DFT results

| compound | symmetry | case | functional | remark | result |
|---|---|---|---|---|---|
| VRu3 | P63/mmc | +3.6% shear strain between [0001] and [11-20] | MS1 | - | DOS within ~0.2 eV of E_F 1.334 states/eV per atom |
| RbSeO2F | P21/m | under biaxial strain of -0.8% in the (001) plane | r2SCAN meta-GGA | - | cell volume per atom 19.9 Å³ per atom |
| PuRhIn | P-62m | - | optB88-vdW | not the ground state; doubtful: it includes the strain energy of another functional's geometry | ΔH_f -0.58 eV/atom |
| ZrMn6GaPb5 | P-6m2 | - | r2SCAN meta-GGA | not the ground state | bulk elastic modulus 59 GPa |
| ScRhGe | P-62m | ε_[11-20] = -0.8%, uniaxial | HSE06 hybrid DFT | - | calculated energy band gap 0.00 eV |
| CaBePH | P3m1 | - | WC | - | harmonic mean of the directional hole effective masses 0.404 m₀ |
| V2MoO8 | Cmm2 | ε_[100] = +1.5%, uniaxial | PET-MAD-S 1.6 (machine-learned potential) | - | E(ε) − E(0) 1.674 meV per atom; axial stress under uniaxial loading (tensile positive) 2.743 GPa |
| Mn4GaC2As | P-6m2 | - | DFT-LDA | - | ΔH_f -0.11 eV/atom |
| C6H5BrN2 | P-1 | at 4 GPa | EV93 | - | calculated energy band gap 1.79 eV |
| SrMoS3 | Pm-3m | at 3 GPa | MACE-MPA-0 (machine-learned potential) | - | cell volume per atom 21.1 Å³ per atom |
| LaRuCrSi2 | I-4m2 | - | r2SCAN meta-GGA | - | DOS within ~0.2 eV of E_F 0.437 states/eV per atom; spin polarization around the Fermi energy -1.51 %; highest spin moment of any atom 2.808 μ_B; orbital contribution to the magnetic moment of the most magnetic element 0.006 μ_B |
| ScSbS | P4/nmm | - | DFT (PBEsol) | - | DOS within ~0.2 eV of E_F 0.114 states/eV per atom |